## rutile GeO<sub>2</sub>, Tc<sub>Ge</sub> center, most stable configuration of each charge state
HSE06 results
remark: not checked against measurements
defect relaxation volume for q = 0: 5.6 Å^3

## bcc Fe, Ni<sub>Fe</sub> center
PBEsol results
remark: the same calculation in RPBE missed its lab check
relaxation volume: 1.2 Å^3
dE_f/dε for biaxial strain in the (110) plane, tension positive: -20 meV/%
slope of defect formation energy vs. axial tensile strain, uniaxial stress in the [100] direction: -5 meV/%

## monoclinic HfO2 [P21/c], Si on Hf's site next to interstitial Li, in its lowest form at each charge
r2SCAN results
remark: not checked against measurements
relaxation volume in charge state -1 with the Fermi level at the valence band maximum: 10.7 Å^3
defect relaxation volume in charge state -1 at E<sub>F</sub> = E<sub>CBM</sub>: 9.9 Å^3
strain derivative of the defect formation energy, dE_f/dε, for biaxial tension in the (001) plane, q = -1, E<sub>F</sub> at the VBM: -201 meV/%
strain coefficient of the formation energy for uniaxial stress along [100], tension positive, charge state q = -1, E<sub>F</sub> = VBM: -139 meV/%

## 4H-SiC [P63mc], vanadium (V, which isn't a vacancy) on Si's site next to a vacancy of Si, in its lowest form at each charge
DD-r²SCAN results
remark: the spin is unsure; not checked against measurements
relaxation volume in charge state -3 with the Fermi level at the valence band maximum: 7.4 Å^3
defect relaxation volume in charge state -3 at E<sub>F</sub> = E<sub>CBM</sub>: 5.9 Å^3
strain derivative of the defect formation energy, dE_f/dε, for biaxial tension in the (001) plane, q = -3, E<sub>F</sub> at the VBM: -184 meV/%
strain derivative of the defect formation energy for uniaxial stress along [100] (tensile strain positive), charge state -3, E<sub>F</sub> at the VBM, minimum over defect orientations: -101 meV/%
max. dE_f/dε over orientations (uniaxial stress ∥ [100], tensile ε > 0, q = -3, E<sub>F</sub> = E<sub>VBM</sub>): -56 meV/%

## β-Si<sub>3</sub>N<sub>4</sub>, Si<sub>N</sub>-Mg<sub>Si</sub> pair, most stable configuration of each charge state
HSE06 results
remark: not checked against measurements
defect relaxation volume for q = 0: 6.8 Å^3

## wurtzite AlN [P63mc], Zn on Al's site next to a vacancy of Al, in its lowest form at each charge
r2SCAN results
remark: the pair may not be bound; not checked against measurements
relaxation volume in charge state -2 with the Fermi level at the valence band maximum: 8.0 Å^3
defect relaxation volume in charge state -2 at E<sub>F</sub> = E<sub>CBM</sub>: -5.5 Å^3
strain derivative of the defect formation energy, dE_f/dε, for biaxial tension in the (001) plane, q = -2, E<sub>F</sub> at the VBM: -403 meV/%
strain derivative of the defect formation energy for uniaxial stress along [100] (tensile strain positive), charge state -2, E<sub>F</sub> at the VBM, minimum over defect orientations: -167 meV/%
max. dE_f/dε over orientations (uniaxial stress ∥ [100], tensile ε > 0, q = -2, E<sub>F</sub> = E<sub>VBM</sub>): -132 meV/%

## θ-Al2O3 [C2/m], Mg on Al's site next to N on O's site, in its lowest form at each charge
DD-r²SCAN results
remark: not checked against measurements
defect relaxation volume for q = 0: 8.1 Å^3
dE_f/dε for biaxial strain in the (001) plane, tension positive, q = 0: -354 meV/%
strain coefficient of the formation energy for uniaxial stress along [100], tension positive, charge state q = 0: -165 meV/%

## zincite (ZnO), S<sub>O</sub> center, most stable configuration of each charge state
DD-r²SCAN results
remark: not checked against measurements
defect relaxation volume for q = 0: 12.0 Å^3
dE_f/dε for biaxial strain in the (001) plane, tension positive, q = 0: -110 meV/%
strain coefficient of the formation energy for uniaxial stress along [100], tension positive, charge state q = 0: -30 meV/%